Calculated properties

compound & space group & case & method & remark & result & experiment \\
\hline
AgTiZr$_2$ & No. 123 & using the Zr$_2$TiCu cell parameters & DFT (PBEsol) & - & theoretical E$_{gap}$ 0.00 eV & - \\
Ra2NaO6Br & Fm-3m, #225 & -1.5% biaxial strain in the (001) plane & hybrid DFT (HSE06) & without LO-TO splitting & top zone-centre optical mode 679 cm-1 & - \\
AgIn$_2$NiPd & No. 156 & under 8 GPa & hybrid DFT (HSE06) & - & theoretical E$_{gap}$ 0.00 eV & - \\
Si$_3$Ti$_2$V & No. 38 & under 4 GPa & DFT (PBEsol) & - & volume per atom 13.3 Å³/atom & - \\
Nb$_2$RhV & No. 40 & - & SevenNet-0 (machine-learned potential) & - & volume per atom 16.3 Å³/atom & - \\
GaInNb & No. 63 & - & BEEF-vdW & - & formation energy per atom -0.06 eV/atom & - \\
Al$_2$N$_5$Sc$_3$ & No. 12 & - & DFT (r2SCAN) & - & electron effective mass 0.35 m_e & - \\
Br$_2$Cl$_2$MoO & No. 1 & - & HSE06+D3(BJ) & - & volume per atom 24.2 Å³/atom & - \\
Hf$_2$SSnTe$_5$ & No. 8 & - & rev-vdW-DF2 & doubtful: it includes the strain energy of another functional's geometry & formation energy per atom -0.70 eV/atom & - \\
inverse perovskite AlNSc$_3$ & - & - & DFT (PBEsol) & - & DOS within ~0.2 eV of E$_F$ 0.460 states/eV per atom; Voigt–Reuss–Hill shear modulus 91.78 GPa; VRH-averaged elastic modulus E 218.2 GPa; elastic stiffness c11 244.7 GPa; elastic stiffness c12 52.93 GPa; elastic stiffness c44 89.16 GPa & Young's modulus = 249 GPa (cubic) \\
AgAl$_7$ & No. 69 & - & DFT (LDA) & - & DOS within ~0.2 eV of E$_F$ 0.349 states/eV per atom & - \\
TiCuGa2 & P4/mmm & - & PBEsol+DMFT & - & largest lasting magnetic moment of any d shell in the paramagnetic regime 0.148 μB; maximum equal-time d-shell moment 1.655 μB; quasi-particle mass in units of the bare band mass 1.144 & - \\